Simulation summary

With r²SCAN, we obtain for Pd15PtIn4 in P4/mmm a N(E$_F$) including spin-orbit coupling of 0.89 per eV per atom.
Calculations on FeSn$_3$ intermetallic in I4$_1$/acd, tetragonal with r²SCAN yield a Fe local moment of 2.48 Bohr magnetons.
With r²SCAN, we obtain for HfZnAl in P-6m2 a mean Bader basin volume V$_{Bader}$ of Hf of 16.1 Å^3, a mean Bader basin volume V$_{Bader}$ of Zn of 20.5 Å^3 and a mean Bader basin volume V$_{Bader}$ of Al of 14.1 Å^3.
With r²SCAN, we obtain for La$_5$Co$_{19}$ intermetallic in R$\bar{3}$m, rhombohedral a ρ × λ (worst axis) of 35.2 ×10⁻¹⁶ Ω m² and a transport spin polarisation of 39 %.
With r²SCAN, we obtain for Pd$_2$Zn intermetallic in P2/m, monoclinic a ρ × λ (worst axis) of 17.6 ×10⁻¹⁶ Ω m².
Calculations on the lithium niobium sulfide Li$_3$NbS$_4$ in I$\bar{4}$3m, cubic with r²SCAN shifted to the HSE06 gap yield a direct absorption coefficient at 589 nm of 0.00 per μm and a maximum theoretical PV efficiency for a 0.5-micrometer-thick absorber (direct absorption only) of 15.0 %.
With r²SCAN, we obtain for the rubidium americium tungsten oxide RbAmW$_2$O$_8$ in C2/c, monoclinic a principal EFG component V$_{zz}$ at the Rb site of 1.72 ×10²¹ V/m², a quadrupole asymmetry parameter for rubidium of 0.63, an absolute value of the nuclear quadrupole coupling constant of rubidium of 5.54 MHz, a highest pure quadrupole resonance frequency of rubidium of 2.94 MHz, a principal EFG component V$_{zz}$ at the W site of 29.6 ×10²¹ V/m² and a quadrupole asymmetry parameter for tungsten of 0.67.
With r²SCAN, we obtain for Ti$_5$Mn$_4$Al intermetallic in P4/mmm, tetragonal an imaginary part of the interband dielectric function at 3 eV of 25 and an imaginary part of the interband dielectric function at 5 eV of 9.1.
Calculations on Li3PaNp3S8 in R-3m with r²SCAN yield a calculated minimum vertical gap between the valence and conduction bands of 0.30 eV.
Calculations on La$_4$Ir$_2$Ag intermetallic in R$\bar{3}$m, rhombohedral with r²SCAN+rVV10 yield a number of electrons in occupied 4d states per Ag atom of 9.8 and a silver 4d band centre (filled states only, Fermi level at zero) of -5.26 eV.
Calculations on YAlSn intermetallic in Cmcm, orthorhombic with r²SCAN yield a N(E$_F$) including spin-orbit coupling of 0.33 per eV per atom.
With r²SCAN, we obtain for SrAg$_{10}$Zn$_2$ intermetallic in Fmmm, orthorhombic a reflectance at a wavelength of 450 nm of 79 %, a reflectance at a wavelength of 550 nm of 83 %, a reflectance at a wavelength of 633 nm of 85 % and a reflectance at a wavelength of 650 nm of 85 %.
Calculations on the radium manganese neptunium oxide Ra$_2$MnNpO$_6$ in Fm$\bar{3}$m, cubic with r²SCAN+U yield a principal EFG component V$_{zz}$ at the Ra site of 0.00 ×10²¹ V/m², a principal EFG component V$_{zz}$ at the Mn site of 0.00 ×10²¹ V/m², a principal EFG component V$_{zz}$ at the Np site of 0.00 ×10²¹ V/m², a principal EFG component V$_{zz}$ at the O site of 3.74 ×10²¹ V/m², a quadrupole asymmetry parameter for oxygen of 0.00 and an absolute value of the nuclear quadrupole coupling constant of oxygen of 2.32 MHz.
Calculations on Sr$_2$Ni$_{15}$Zn$_2$ intermetallic in R$\bar{3}$m, rhombohedral with r²SCAN yield a Bader partial charge averaged over Sr sites of 1.30 e, a Bader partial charge averaged over Ni sites of -0.21 e and a Bader partial charge averaged over Zn sites of 0.31 e.
With r²SCAN+U, we obtain for the sodium magnesium neptunium chloride NaMgNpCl$_6$ in P$\bar{3}$1c, trigonal a Bader partial charge averaged over Na sites of 0.90 e, a Bader partial charge averaged over Mg sites of 1.74 e, a Bader partial charge averaged over Np sites of 2.13 e and a Bader partial charge averaged over Cl sites of -0.80 e.
With r²SCAN+rVV10, we obtain for the palladium vanadium telluride PdVTe$_2$ in Pmna, orthorhombic a N(E$_F$) including spin-orbit coupling of 0.39 per eV per atom.